Simulation summary

Calculations on C substituting for Si at the Σ11 (113)[1-10] symmetric tilt grain boundary in fluorite NiSi2 (one solute atom per 0.72 nm²) with r2SCAN (remark: not checked against measurements; the cut leaves faces that lie above the crystal's plain ones) yield a free-surface segregation energy from its most stable form, off the lattice sites beside an empty Si site, in bulk NiSi2 (negative if bound) (solute at its most stable site on either fracture surface) of -1.13 eV.